When gaseous FeCpCl (name: chloro(cyclopentadienyl)iron) is calculated with ωB97M-V//ωB97X-D3(BJ), the Fe 3d share of the extra electron's orbital in the relaxed anion is 73 %, the Fe 4s share of the extra electron's orbital in the relaxed anion is 23 % and the root-mean-square radius of the extra electron's orbital in the relaxed anion is 1.3 Å.

We ran ωB97M-V//ωB97X-D3(BJ) on gaseous FeH(CO) (name: carbonylhydridoiron) (remark: spin-contaminated) and found that its Fe 3d share of the extra electron's orbital in the relaxed anion is 58 %, its Fe 4s share of the extra electron's orbital in the relaxed anion is 37 % and its root-mean-square radius of the extra electron's orbital in the relaxed anion is 1.6 Å.

When gaseous FeCl(CO)2 (name: dicarbonylchloroiron) is calculated with ωB97M-V//ωB97X-D3(BJ) (remark: spin-contaminated), the Fe 3d share of the extra electron's orbital in the relaxed anion is 44 %, the C 2p share of the extra electron's orbital in the relaxed anion is 33 %, the O 2p share of the extra electron's orbital in the relaxed anion is 18 %, the share of the extra electron's orbital in the relaxed anion that lies outside the free atoms' occupied shells is 4 % and the root-mean-square radius of the extra electron's orbital in the relaxed anion is 1.7 Å.

We ran ωB97M-V//ωB97X-D3(BJ) on gaseous FeCpH (name: (cyclopentadienyl)hydridoiron) and found that its Fe 3d share of the extra electron's orbital in the relaxed anion is 70 %, its Fe 4s share of the extra electron's orbital in the relaxed anion is 25 %, its share of the extra electron's orbital in the relaxed anion that lies outside the free atoms' occupied shells is 4 % and its root-mean-square radius of the extra electron's orbital in the relaxed anion is 1.4 Å.

When gaseous FeCp2 (name: bis(cyclopentadienyl)iron) is calculated with ωB97M-V//ωB97X-D3(BJ) (remark: the ion is at best metastable), the Fe 3d share of the extra electron's orbital in the relaxed anion is 85 %, the Fe 4s share of the extra electron's orbital in the relaxed anion is 11 % and the root-mean-square radius of the extra electron's orbital in the relaxed anion is 1.1 Å.

We ran ωB97M-V//ωB97X-D3(BJ) on gaseous Fe(CO)3(CNMe) (name: tricarbonyl(methyl isocyanide)iron) and found that its Fe 3d share of the extra electron's orbital in the relaxed anion is 39 %, its C 2p share of the extra electron's orbital in the relaxed anion is 35 %, its N 2p share of the extra electron's orbital in the relaxed anion is 10 %, its O 2p share of the extra electron's orbital in the relaxed anion is 6 % and its root-mean-square radius of the extra electron's orbital in the relaxed anion is 1.9 Å.

When gaseous FeI(CO)3 (name: tricarbonyliodoiron) is calculated with ωB97M-V//ωB97X-D3(BJ) (remark: a ground state's spin is unsure), the Fe 3d share of the extra electron's orbital in the relaxed anion is 66 %, the C 2s share of the extra electron's orbital in the relaxed anion is 10 %, the I 5p share of the extra electron's orbital in the relaxed anion is 9 %, the C 2p share of the extra electron's orbital in the relaxed anion is 9 % and the root-mean-square radius of the extra electron's orbital in the relaxed anion is 1.5 Å.

We ran ωB97M-V//ωB97X-D3(BJ) on gaseous Fe(dmbd)(CO)2 (name: dicarbonyl(2,3-dimethylbutadiene)iron) and found that its Fe 3d share of the extra electron's orbital in the relaxed anion is 47 %, its C 2p share of the extra electron's orbital in the relaxed anion is 33 %, its O 2p share of the extra electron's orbital in the relaxed anion is 16 % and its root-mean-square radius of the extra electron's orbital in the relaxed anion is 1.7 Å.